Formula  Symmetry  System  Method  Remark  Cleavage energy [J/m2]
lizardite-1T (Mg3H4Si2O9)  -  nanosheet, layer count 1  LDA  -  0.77
TiNiSnS3  P2_1/m, no. 11  nanosheet, layer count 1  r2SCAN+rVV10  -  0.65
In8Te2Se3S3  Cm  sheet, 1 layer  rVV10  -  0.32
CaSn2Br6  C2/m, no. 12  nanosheet, layer count 1  rVV10  -  0.23
Sn2S3Se  P-1, no. 2  nanosheet, 2L  SevenNet-0+D3(BJ) (machine-learned potential)  -  0.32
Hf2Zr3S7Se3  Cm, no. 8  nanosheet, 2L  r2SCAN+D3(BJ)  -  0.36
ZrSnSe4  Cmc2_1, no. 36  nanosheet, 2L  rVV10  -  0.41
W2SeTe3  Cm, no. 8  nanosheet, layer count 1  rVV10  -  0.46
Nb2TiSe6  C2/m, no. 12  nanosheet, 2L  r2SCAN+rVV10  -  0.41
PtTeSe4  C2/m  sheet, 2 layers  LDA  -  0.46
ScSb3Se4Te2  Pm, no. 6  nanosheet, 2L  SevenNet-0+D3(BJ) (machine-learned potential)  -  0.44
Mo2SeS3  Pm, no. 6  nanosheet, layer count 1  LDA  -  0.34
AlOCl  Pca2_1, no. 29  nanosheet, 2L  r2SCAN+rVV10  -  0.18
1T-Ta2CS2  P-3m1, no. 164  nanosheet, layer count 1  rVV10  -  0.48
Cu2MoCl6  R-3, no. 148  nanosheet, 2L  r2SCAN+D3(BJ)  -  0.32
Sn2SSe  Pmc2_1, no. 26  nanosheet, 3L  rev-vdW-DF2  -  0.49
ZrSe2I2  C2/m  sheet, 2 layers  r2SCAN+D3(BJ)  -  0.23
ZrSnS2Se2  Pmn2_1, no. 31  nanosheet, 3L  PET-OMat-S+D3(BJ) (machine-learned potential)  -  0.37
TaPdTe5  Cmcm, no. 63  nanosheet, 2L  r2SCAN+D3(BJ)  -  0.42
SnSe  P21/m  sheet, 4 layers  r2SCAN+rVV10  doubtful: the cells may differ in a second way, such as a distortion that only some of them made, so their differences needn't come from the stated change  0.44
Sn2NiF6  P-3, no. 147  nanosheet, layer count 1  r2SCAN+rVV10  -  0.33
In2Ga2Se3Te  Pm  sheet, 2 layers  HSE06+D3  -  0.19
LaI3  Cmcm, no. 63  nanosheet, layer count 1  r2SCAN+D4  -  0.17
Sn3GeS4Se4  Pm, no. 6  nanosheet, layer count 1  rVV10  -  0.37
Cr3CoTe8  C2/m, no. 12  nanosheet, layer count 1  rVV10  -  0.58
HfZr2S6  P-31m  sheet, 2 layers  PET-MAD-S 1.6+D3(BJ) (machine-learned potential)  -  0.36
NbMoS4  Pmmn, no. 59  nanosheet, layer count 1  rev-vdW-DF2  -  0.41
InGaSeTe  P3m1  sheet, 2 layers  r2SCAN+D3(BJ)  -  0.27
HgTeSe2  C2/m, no. 12  nanosheet, 3L  r2SCAN+D3(BJ)  -  0.53
WReS3Se  Cm, no. 8  nanosheet, 3L  rVV10  -  0.51
Pt3PdS8  R-3m  sheet, 1 layer  rev-vdW-DF2  -  0.31
Mo5Se8Te2  Cm, no. 8  nanosheet, 2L  PET-MAD-S 1.6+D3(BJ) (machine-learned potential)  -  0.46